DFT results

compound  system  method  remark  result
the gas-phase dissociative ionization e⁻ + MoCl5(NH2) → MoCl5⁺ + NH2 + 2 e⁻  -  B2GP-PLYP-D3(BJ)//ωB97X-D3(BJ)  not checked against measurements  thermochemical reaction threshold ΔE(0 K) 10.62 eV
regular C-C bond with added 2 H near the interface of SiO2 on the polar faces of 4H-SiC (model 4)  1.1 Å into the 4H-SiC from its (0001) silicon-face interface with SiO<sub>2</sub> (interface 1)  HSE06  one site in one model; the passivant doesn't stay bonded at the defect; the defect moves or rebonds away from this site  total spin moment in charge state +3 1 Bohr magnetons; maximum Hirshfeld spin moment on a single atom (C), charge state +3 0.56 Bohr magnetons
HF on TiN(111) capped by 1 ML F in the N lattice sites of the next layer  coverage 1.08 × 10¹⁴ cm⁻², molecular state  vdW-DF2  not checked against measurements; an idealized termination  E<sub>ad</sub> (negative values indicate attraction to the surface) -0.15 eV
isolated neutral Sc–Se atom pair  lowest-lying state found, measured from the free-atom dissociation limit  scalar-relativistic CCSD(T)  not checked against measurements  interatomic potential at 1.3 Å 33.06 eV; interatomic potential at 1.4 Å 21.39 eV; interatomic potential at 1.5 Å 13.05 eV; interatomic potential at 1.6 Å 7.066 eV; interatomic potential at 1.8 Å 0.091 eV; interatomic potential at 2 Å -2.936 eV
one Cr atom on suspended single-layer 1H-MoSe<sub>2</sub> with one O substituting for Se on the upper side  -  rev-vdW-DF2 on r²SCAN+rVV10 geometries  the same calculation in r2SCAN+rVV10 missed its lab check  E<sub>bind</sub> at the most favourable binding site, free-atom reference, positive when bound 1.43 eV; transition-state energy for penetration relative to the free atom 0.01 eV; energy at the global minimum site vs. adatom on the pristine sheet -0.29 eV; energy of the penetration transition state referenced to the adatom on the pristine sheet 1.15 eV
AlH2(CH2CHCH2) adsorbed on Al/Ir-terminated IrAl(110)  -  rev-vdW-DF2  this method missed its lab check; a bond is so stretched that an adsorbate may be little more than its pieces  adsorption energy, with more negative values meaning stronger binding -3.72 eV; formation energy relative to Al(s), CH<sub>4</sub>(g) and H<sub>2</sub>(g) 0.37 eV
S-containing symmetric tilt CSL boundary Σ13 (510)[001] in fcc-Cu  substitutional at Cu site, 1.02 solute atoms/nm²  LAK + Landauer transport  the same calculation in r2SCAN missed its lab check on pure metals' clean boundaries; may not be converged  impurity-induced excess boundary resistance (resistance × area) 0.126 fΩ m²; specific resistance 0.241 fΩ m²; mean electron reflectance 21.4 %; Landauer conductance divided by cross-sectional area 0.8851 ×10¹⁵ S/m²
H-free amorphous silicon oxycarbide with 9 at.% C (Si<sub>42</sub>C<sub>10</sub>O<sub>64</sub> model)  one HF molecule  r²SCAN+rVV10  not checked against measurements; the glass is a bond-switching model; for the intact gas, which may also react with the glass  insertion energy at the most favorable site (from the gas phase, negative when bound, median across 5 cells) -0.56 eV; ZPE-corrected solution energy at the most stable site (relative to the free gas, negative if bound, median of 5 cells) -0.49 eV
amorphous In-Ga-Zn oxide (In:Ga:Zn = 1:1:2)  O atom (neighbours Ga at 1.85 Å (which has 3 O), Zn at 2.00 Å (4 O), Zn at 2.12 Å (5 O), In at 2.26 Å (6 O); 3.03 Å from the defect) at an O vacancy (charge +1; the missing O was bonded to 2 In, 1 Ga and 1 Zn; nearest metals Ga at 1.9 Å, In at 2.1 Å, Zn at 2.5 Å, In at 2.7 Å and Ga at 3.0 Å)  LAK on r²SCAN geometries  a learned potential made the glass; this form is never the stable one in HSE06  site-projected s spin magnetisation (PAW sphere) 0.004 electrons; atomic p spin population (PAW sphere) 0.045 electrons
amorphous In-Ga-Zn oxide (In:Ga:Zn = 5:1:6)  hydroxyl's O at interstitial H (charge +1)  LAK ΔSCF on r²SCAN geometries  a learned potential made the glass; without the cell's charged background, about 0.2 eV higher per unit of positive charge; some sites include a lasting rearrangement of the glass  O 1s ⟨ΔE<sub>b</sub>⟩ over 16 sites (zero at the mean O binding energy of the film without defects) 1.74 eV; O 1s core-level shift (CLS) from the mean O 1s BE of the defect-free film, minimum across 16 sites 1.29 eV; shift in O 1s core-electron binding energy (ΔCEBE) from the O average of the film without defects, maximum of 16 sites 2.22 eV; average O 1s BE shift for the 8 sites with 2 In and 1 Zn nearest neighbors (vs. the O mean in the defect-free film) 1.73 eV; average O 1s BE shift for the 5 sites with 1 In and 2 Zn nearest neighbors (vs. the O mean in the defect-free film) 1.56 eV
gas-phase dissociative electron attachment e⁻ + BH2(NEt2) → BH2⁻ + NEt2  -  ωB97M-V//ωB97X-D3(BJ)  not checked against measurements; a ground state's spin is unsure  thermochemical reaction threshold ΔE(0 K) 5.36 eV
bare Ru(0001)  Hf atom (in C11H13Hf; bonded to H and 11 C, and to 2 Ru of the surface) of reacted HfCp2Me2 (split into C11H13Hf (on Ru) and CH3 (on Ru)), coverage 0.99 per nm²  r²SCAN+rVV10  other products may be lower  internuclear distance of the hafnium-hydrogen bond 2.20 Å; Hf-C bond length (min) 2.51 Å; d<sub>max</sub>(Hf–C) 2.66 Å; distance from Hf to the nearest surface Ru atom 2.72 Å; d<sub>max</sub>(Hf–Ru_surf) 2.81 Å; height z (z = 0 at the top heavy atom of the adsorbate-free surface) 2.4 Å